Simulation summary

Task: estimate the LAK with a full core hole on r2SCAN geometries result for an O atom (neighbours Ga at 1.89 Å (which has 4 O), Ga at 1.93 Å (4 O), Ga at 2.07 Å (4 O); 3.15 Å from the defect) at an O vacancy (charge +2; the missing O was bonded to 2 Ga and 2 Zn; nearest metals Ga at 2.2 Å, Ga at 2.4 Å, Zn at 2.5 Å, Zn at 2.8 Å and Ga at 3.4 Å) in amorphous Ga-Zn oxide (Ga:Zn = 5:1) (1 eV broadening, energy scale calibrated to ZnO's measured peak) (remark: such values missed their lab check; a learned potential made the glass).
Answer: onset of the O K-edge absorption (where the cross-section reaches 0.25 Mb) 532.27 eV, centroid of the O K-edge absorption (over 528 to 548 eV) 538.19 eV, peak energy of the O K-edge absorption (1st of 3 peaks) 533.2 eV, peak energy of the O K-edge absorption (2nd of 3 peaks) 534.8 eV and peak energy of the O K-edge absorption (3rd of 3 peaks) 538.1 eV

Task: estimate the r2SCAN with a full core hole result for an O atom (neighbours Ga at 1.87 Å (which has 4 O), Zn at 1.89 Å (4 O), In at 2.24 Å (5 O), In at 2.55 Å (5 O)) in amorphous In-Ga-Zn-O (In:Ga:Zn = 10:1:1) (melt-quench model no. 7, without defects, 1 eV smearing, energy calibration from the experimental ZnO peak position) (remark: such values missed their lab check; a learned potential made the glass).
Answer: onset of the O K-edge absorption (where the cross-section reaches 0.25 Mb) 532.04 eV, centroid of the O K-edge absorption (over 528 to 548 eV) 538.59 eV, peak energy of the O K-edge absorption (1st of 3 peaks) 533.9 eV, peak energy of the O K-edge absorption (2nd of 3 peaks) 537.8 eV and peak energy of the O K-edge absorption (3rd of 3 peaks) 544.5 eV

Task: estimate the r2SCAN with a full core hole result for an O atom (neighbours Ga at 1.88 Å (which has 4 O), Ga at 1.89 Å (4 O), Ga at 1.98 Å (4 O); 2.21 Å from the defect) at an O vacancy (charge +2; the missing O was bonded to 1 In and 2 Ga; nearest metals Ga at 2.1 Å, Ga at 2.4 Å, In at 2.5 Å, Ga at 3.6 Å and Ga at 3.6 Å) in amorphous ternary oxide containing indium and gallium in a mole ratio of 1 to 5 (spectral broadening 1 eV, measured ZnO peak used as the energy calibration standard) (remark: such values missed their lab check; a learned potential made the glass; includes a lasting rearrangement of the glass).
Answer: onset of the O K-edge absorption (where the cross-section reaches 0.25 Mb) 532.52 eV, centroid of the O K-edge absorption (over 528 to 548 eV) 538.22 eV, peak energy of the O K-edge absorption (1st of 2 peaks) 533.9 eV and peak energy of the O K-edge absorption (2nd of 2 peaks) 538.4 eV

Q: What does r2SCAN with a full core hole give for an O atom (of a hydroxyl; neighbours In at 2.12 Å (which has 6 O), In at 2.17 Å (6 O), In at 2.34 Å (6 O); H at 0.998 Å; 1.0 Å from the defect) at interstitial H (charge +1; as a hydroxyl; nearest metals In at 2.4 Å, In at 2.4 Å, In at 2.7 Å, Ga at 2.7 Å and Ga at 2.9 Å) in amorphous ternary oxide containing indium and gallium in a mole ratio of 2 to 1 (spectral broadening 1 eV, measured ZnO peak used as the energy calibration standard) (remark: such values missed their lab check; a learned potential made the glass)?
A: The onset of the O K-edge absorption (where the cross-section reaches 0.25 Mb) is 533.28 eV, the centroid of the O K-edge absorption (over 528 to 548 eV) is 539.51 eV, the peak energy of the O K-edge absorption (1st of 4 peaks) is 534.6 eV, the peak energy of the O K-edge absorption (2nd of 4 peaks) is 537.0 eV, the peak energy of the O K-edge absorption (3rd of 4 peaks) is 538.8 eV and the peak energy of the O K-edge absorption (4th of 4 peaks) is 545.6 eV.

Q: What does r2SCAN with a full core hole give for an O atom (neighbours Ga at 1.81 Å (which has 4 O), Zn at 1.87 Å (4 O), Zn at 2.07 Å (5 O); 2.63 Å from the defect) at an O vacancy (charge +2; the missing O was bonded to 2 Ga and 2 Zn; nearest metals Ga at 2.2 Å, Zn at 2.4 Å, Zn at 2.5 Å, Ga at 2.6 Å and Ga at 3.2 Å) in amorphous ternary oxide containing gallium and zinc in a mole ratio of 1 to 1 (spectral broadening 1 eV, measured ZnO peak used as the energy calibration standard) (remark: such values missed their lab check; a learned potential made the glass)?
A: The onset of the O K-edge absorption (where the cross-section reaches 0.25 Mb) is 531.56 eV, the centroid of the O K-edge absorption (over 528 to 548 eV) is 538.60 eV, the peak energy of the O K-edge absorption (1st of 3 peaks) is 534.9 eV, the peak energy of the O K-edge absorption (2nd of 3 peaks) is 541.5 eV and the peak energy of the O K-edge absorption (3rd of 3 peaks) is 546.1 eV.

Q: What does r2SCAN with half a core hole give for an O atom (neighbours Ga at 1.93 Å (which has 5 O), Ga at 1.97 Å (4 O), Zn at 2.05 Å (5 O), In at 2.19 Å (5 O)) in low-density amorphous structure of InGaZnO4 at 5.24 grams per cubic centimetre (melt-quench model no. 1, without defects, 1 eV smearing, energy calibration from the experimental ZnO peak position) (remark: such values missed their lab check; a learned potential made the glass)?
A: The onset of the O K-edge absorption (where the cross-section reaches 0.25 Mb) is 532.44 eV, the centroid of the O K-edge absorption (over 528 to 548 eV) is 539.37 eV, the peak energy of the O K-edge absorption (1st of 2 peaks) is 533.9 eV and the peak energy of the O K-edge absorption (2nd of 2 peaks) is 540.1 eV.

Q: What does r2SCAN with half a core hole give for an O atom (neighbours Ga at 1.91 Å (which has 5 O), Zn at 1.97 Å (4 O), Ga at 1.98 Å (4 O), In at 2.23 Å (6 O); 2.34 Å from the defect) at an O vacancy (charge 0; the missing O was bonded to 1 In, 2 Ga and 1 Zn; nearest metals In at 1.6 Å, Ga at 1.6 Å, Ga at 2.7 Å, Zn at 3.1 Å and Ga at 3.2 Å) in amorphous In-Ga-Zn-O (In:Ga:Zn = 3:2:1) (spectral broadening 1 eV, measured ZnO peak used as the energy calibration standard) (remark: such values missed their lab check; a learned potential made the glass; the structure isn't a minimum in HSE06)?
A: The onset of the O K-edge absorption (where the cross-section reaches 0.25 Mb) is 532.36 eV, the centroid of the O K-edge absorption (over 528 to 548 eV) is 539.08 eV, the peak energy of the O K-edge absorption (1st of 2 peaks) is 534.9 eV and the peak energy of the O K-edge absorption (2nd of 2 peaks) is 540.6 eV.

Q: What does r2SCAN with half a core hole give for an O atom (neighbours Zn at 1.97 Å (which has 4 O), In at 2.05 Å (4 O), In at 2.17 Å (6 O), Zn at 2.44 Å (5 O); 2.22 Å from the defect) at an O vacancy (charge +2; the missing O was bonded to 2 In, 1 Ga and 1 Zn; nearest metals Zn at 2.0 Å, Ga at 2.5 Å, In at 2.6 Å, In at 2.7 Å and Ga at 2.8 Å) in amorphous In-Ga-Zn-O (In:Ga:Zn = 2:1:2) (spectral broadening 1 eV, measured ZnO peak used as the energy calibration standard) (remark: such values missed their lab check; a learned potential made the glass)?
A: The onset of the O K-edge absorption (where the cross-section reaches 0.25 Mb) is 530.94 eV, the centroid of the O K-edge absorption (over 528 to 548 eV) is 538.18 eV and the peak energy of the O K-edge absorption (the only peak) is 535.2 eV.

Task: estimate the LAK with a full core hole on r2SCAN geometries result for an O atom (neighbours In at 2.14 Å (which has 5 O), In at 2.14 Å (6 O), In at 2.23 Å (6 O), In at 2.30 Å (6 O)) in amorphous ternary oxide containing indium and zinc in a mole ratio of 5 to 1 (melt-quench model no. 6, without defects, 1 eV smearing, energy calibration from the experimental ZnO peak position) (remark: such values missed their lab check; a learned potential made the glass).
Answer: onset of the O K-edge absorption (where the cross-section reaches 0.25 Mb) 531.76 eV, centroid of the O K-edge absorption (over 528 to 548 eV) 538.06 eV, peak energy of the O K-edge absorption (1st of 2 peaks) 533.6 eV and peak energy of the O K-edge absorption (2nd of 2 peaks) 539.4 eV

Task: estimate the r2SCAN with a full core hole result for an O atom (of a hydroxyl; neighbours Ga at 1.93 Å (which has 4 O), Zn at 2.13 Å (4 O), Zn at 2.19 Å (4 O); H at 0.993 Å; 0.99 Å from the defect) at interstitial H (charge +1; as a hydroxyl; nearest metals Zn at 2.4 Å, Ga at 2.5 Å, Zn at 2.6 Å, Ga at 2.6 Å and Zn at 2.8 Å) in amorphous ternary oxide containing gallium and zinc in a mole ratio of 1 to 5 (spectral broadening 1 eV, measured ZnO peak used as the energy calibration standard) (remark: such values missed their lab check; a learned potential made the glass).
Answer: onset of the O K-edge absorption (where the cross-section reaches 0.25 Mb) 534.23 eV, centroid of the O K-edge absorption (over 528 to 548 eV) 539.32 eV, peak energy of the O K-edge absorption (1st of 2 peaks) 538.8 eV and peak energy of the O K-edge absorption (2nd of 2 peaks) 546.7 eV

Task: estimate the LAK with a full core hole on r2SCAN geometries result for an O atom (neighbours In at 2.03 Å (which has 4 O), In at 2.05 Å (4 O), In at 2.17 Å (6 O); 2.59 Å from the defect) at an O vacancy (charge +2; the missing O was bonded to 4 In; nearest metals In at 2.4 Å, In at 2.5 Å, In at 2.5 Å, In at 2.7 Å and Zn at 3.5 Å) in amorphous ternary oxide containing indium and zinc in a mole ratio of 2 to 1 (spectral broadening 1 eV, measured ZnO peak used as the energy calibration standard) (remark: such values missed their lab check; a learned potential made the glass).
Answer: onset of the O K-edge absorption (where the cross-section reaches 0.25 Mb) 530.86 eV, centroid of the O K-edge absorption (over 528 to 548 eV) 538.22 eV, peak energy of the O K-edge absorption (1st of 4 peaks) 532.5 eV, peak energy of the O K-edge absorption (2nd of 4 peaks) 535.3 eV, peak energy of the O K-edge absorption (3rd of 4 peaks) 539.6 eV and peak energy of the O K-edge absorption (4th of 4 peaks) 546.3 eV

Task: estimate the r2SCAN with half a core hole result for an O atom (neighbours Zn at 1.95 Å (which has 4 O), In at 2.11 Å (6 O), In at 2.13 Å (5 O)) in amorphous In-Ga-Zn-O (In:Ga:Zn = 1:3:6) (melt-quench model no. 7, without defects, 1 eV smearing, energy calibration from the experimental ZnO peak position) (remark: such values missed their lab check; a learned potential made the glass).
Answer: onset of the O K-edge absorption (where the cross-section reaches 0.25 Mb) 530.78 eV, centroid of the O K-edge absorption (over 528 to 548 eV) 538.35 eV, peak energy of the O K-edge absorption (1st of 3 peaks) 532.6 eV, peak energy of the O K-edge absorption (2nd of 3 peaks) 538.1 eV and peak energy of the O K-edge absorption (3rd of 3 peaks) 544.4 eV

Q: What does LAK with a full core hole on r2SCAN geometries give for an O atom (neighbours Zn at 1.94 Å (which has 5 O), Zn at 1.98 Å (5 O), Zn at 2.01 Å (4 O), In at 2.26 Å (6 O)) in amorphous ternary oxide containing indium and zinc in a mole ratio of 1 to 5 (melt-quench model no. 2, without defects, 1 eV smearing, energy calibration from the experimental ZnO peak position) (remark: such values missed their lab check; a learned potential made the glass)?
A: The onset of the O K-edge absorption (where the cross-section reaches 0.25 Mb) is 531.83 eV, the centroid of the O K-edge absorption (over 528 to 548 eV) is 538.43 eV, the peak energy of the O K-edge absorption (1st of 2 peaks) is 534.1 eV and the peak energy of the O K-edge absorption (2nd of 2 peaks) is 537.5 eV.

Q: What does LAK with a full core hole on r2SCAN geometries give for the mean spectrum of 8 random O atoms in amorphous In-Ga-Zn oxide (In:Ga:Zn = 2:2:1) (defect-free, quenched sample 7, 1 eV broadening, energy scale calibrated to ZnO's measured peak) (remark: such values missed their lab check; a learned potential made the glass)?
A: The onset of the O K-edge absorption (where the cross-section reaches 0.25 Mb) is 532.14 eV, the centroid of the O K-edge absorption (over 528 to 548 eV) is 538.56 eV, the peak energy of the O K-edge absorption (1st of 2 peaks) is 534.4 eV and the peak energy of the O K-edge absorption (2nd of 2 peaks) is 537.1 eV.